DFT results

[r2SCAN] SrYGa (Cmcm): principal EFG component V_zz at the Ga site = -4.81 ×10²¹ V/m², η of the EFG at Ga = 0.03, Ga quadrupolar coupling magnitude = 19.9 MHz, highest ν_NQR(Ga) = 9.94 MHz
[r²SCAN+rVV10] trigonal CsLaMgI6 (P312): principal EFG component V_zz at the I site = -13.6 ×10²¹ V/m², η of the EFG at I = 0.67, I quadrupolar coupling magnitude = 226 MHz, highest ν_NQR(I) = 63.1 MHz
[r2SCAN] orthorhombic La12Ag5In (Immm): principal EFG component V_zz at the In site = 6.59 ×10²¹ V/m², η of the EFG at In = 0.91, In quadrupolar coupling magnitude = 123 MHz, highest ν_NQR(In) = 19.1 MHz
[r2SCAN] Zn2In2Bi (P4/mbm): principal EFG component V_zz at the Zn site = -2.86 ×10²¹ V/m², η of the EFG at Zn = 0.27, Zn quadrupolar coupling magnitude = 8.45 MHz, highest ν_NQR(Zn) = 2.50 MHz, principal EFG component V_zz at the In site = 7.39 ×10²¹ V/m², η of the EFG at In = 0.31
[r2SCAN] orthorhombic Ca2Ag4In3 (Cmce): principal EFG component V_zz at the Ca site = 1.35 ×10²¹ V/m², η of the EFG at Ca = 0.05, Ca quadrupolar coupling magnitude = 1.33 MHz, highest ν_NQR(Ca) = 0.284 MHz
[r2SCAN] tetragonal YPd4AuAl2 (I4/mmm): principal EFG component V_zz at the Al site = 0.11 ×10²¹ V/m², η of the EFG at Al = 0.00, Al quadrupolar coupling magnitude = 0.403 MHz, highest ν_NQR(Al) = 0.121 MHz
[r2SCAN] orthorhombic LaMgNi10 (Pmmm): principal EFG component V_zz at the La site = 5.98 ×10²¹ V/m², η of the EFG at La = 0.41, La quadrupolar coupling magnitude = 29.8 MHz, highest ν_NQR(La) = 6.27 MHz, principal EFG component V_zz at the Mg site = 1.73 ×10²¹ V/m², η of the EFG at Mg = 0.15
[r2SCAN] orthorhombic TaNbMo (Fmm2): principal EFG component V_zz at the Ta site = -4.04 ×10²¹ V/m², η of the EFG at Ta = 0.74, Ta quadrupolar coupling magnitude = 310 MHz, highest ν_NQR(Ta) = 62.5 MHz, principal EFG component V_zz at the Nb site = -1.37 ×10²¹ V/m², η of the EFG at Nb = 0.67
[r²SCAN+rVV10] KOsONCl5 (P21/m): principal EFG component V_zz at the K site = 0.67 ×10²¹ V/m², η of the EFG at K = 0.35, K quadrupolar coupling magnitude = 0.980 MHz, highest ν_NQR(K) = 0.500 MHz, principal EFG component V_zz at the O site = 8.30 ×10²¹ V/m², η of the EFG at O = 0.03
[r2SCAN] cubic double perovskite Ba2ScTaO6: principal EFG component V_zz at the Ba site = 0.00 ×10²¹ V/m², principal EFG component V_zz at the Sc site = 0.00 ×10²¹ V/m², principal EFG component V_zz at the Ta site = 0.00 ×10²¹ V/m², principal EFG component V_zz at the O site = 0.54 ×10²¹ V/m², η of the EFG at O = 0.00, O quadrupolar coupling magnitude = 0.333 MHz
[r2SCAN] cubic Sc4RhGa12 (Im-3m): principal EFG component V_zz at the Sc site = 1.77 ×10²¹ V/m², η of the EFG at Sc = 0.00, Sc quadrupolar coupling magnitude = 9.44 MHz, highest ν_NQR(Sc) = 2.02 MHz, principal EFG component V_zz at the Rh site = 0.00 ×10²¹ V/m²
[r²SCAN+rVV10] triclinic Tb10B2Br15 (P-1): principal EFG component V_zz at the B site = 0.09 ×10²¹ V/m², η of the EFG at B = 0.59, B quadrupolar coupling magnitude = 0.085 MHz, highest ν_NQR(B) = 0.045 MHz
[r²SCAN+rVV10] triclinic C30H30Er2N2O16 (P-1): principal EFG component V_zz at the N site = -7.22 ×10²¹ V/m², η of the EFG at N = 0.13, N quadrupolar coupling magnitude = 3.57 MHz, highest ν_NQR(N) = 2.79 MHz
[r²SCAN+U] AgFe(CO3)2 (R-3): principal EFG component V_zz at the Ag site = -3.36 ×10²¹ V/m², η of the EFG at Ag = 0.01, principal EFG component V_zz at the Fe site = 1.02 ×10²¹ V/m², η of the EFG at Fe = 0.02, principal EFG component V_zz at the C site = 2.85 ×10²¹ V/m², η of the EFG at C = 0.00
[r2SCAN] orthorhombic TaRhPd (Cmcm): principal EFG component V_zz at the Pd site = 7.85 ×10²¹ V/m², η of the EFG at Pd = 0.31, Pd quadrupolar coupling magnitude = 125 MHz, highest ν_NQR(Pd) = 36.9 MHz
[r2SCAN] monoclinic CaZn3Ga2 (C2/m): principal EFG component V_zz at the Ca site = 0.45 ×10²¹ V/m², η of the EFG at Ca = 0.01, Ca quadrupolar coupling magnitude = 0.445 MHz, highest ν_NQR(Ca) = 0.095 MHz
[r2SCAN] LaCo5P2 (Immm): principal EFG component V_zz at the La site = 5.39 ×10²¹ V/m², η of the EFG at La = 0.73, La quadrupolar coupling magnitude = 26.8 MHz, highest ν_NQR(La) = 5.43 MHz, principal EFG component V_zz at the P site = 3.22 ×10²¹ V/m², η of the EFG at P = 0.88
[r2SCAN] Ba3ZrRuO7 (I4mm): principal EFG component V_zz at the Zr site = 6.72 ×10²¹ V/m², η of the EFG at Zr = 0.00, Zr quadrupolar coupling magnitude = 28.6 MHz, highest ν_NQR(Zr) = 8.58 MHz, principal EFG component V_zz at the Ru site = 8.50 ×10²¹ V/m², η of the EFG at Ru = 0.17
[r2SCAN] orthorhombic V12Ge3Si (Pmmm): principal EFG component V_zz at the Si site = -0.43 ×10²¹ V/m², η of the EFG at Si = 0.37
[r²SCAN+rVV10] monoclinic C12H8CuN2O4 (Cc): principal EFG component V_zz at the Cu site = -10.2 ×10²¹ V/m², η of the EFG at Cu = 0.12, Cu quadrupolar coupling magnitude = 54.0 MHz, highest ν_NQR(Cu) = 27.1 MHz
[r2SCAN] monoclinic Mg2C3 (C2/m): principal EFG component V_zz at the Mg site = 0.78 ×10²¹ V/m², η of the EFG at Mg = 0.45, Mg quadrupolar coupling magnitude = 3.75 MHz, highest ν_NQR(Mg) = 1.09 MHz
[r2SCAN] Y2AlSi2 (P4/mbm): principal EFG component V_zz at the Si site = -3.35 ×10²¹ V/m², η of the EFG at Si = 0.10
[r2SCAN] hexagonal Ti6BeSb2 (P-62m): principal EFG component V_zz at the Be site = -0.20 ×10²¹ V/m², η of the EFG at Be = 0.00, Be quadrupolar coupling magnitude = 0.262 MHz, highest ν_NQR(Be) = 0.131 MHz, principal EFG component V_zz at the Sb site = 6.93 ×10²¹ V/m², η of the EFG at Sb = 0.00
[r²SCAN+rVV10] orthorhombic ZrSnSe3S (Pmn21): principal EFG component V_zz at the S site = 5.59 ×10²¹ V/m², η of the EFG at S = 0.16, S quadrupolar coupling magnitude = 9.38 MHz, highest ν_NQR(S) = 4.71 MHz